Calculated properties

Q: What does r2SCAN give for lanthanum lutetium oxide in R3̄, No. 148?
A: The volume is 15.5 Å³/atom.

Task: estimate the vdW-DF3-opt2 result for magnesium scandium selenide in R3̄m, No. 166.
Answer: mean electron effective mass 1.96 m_e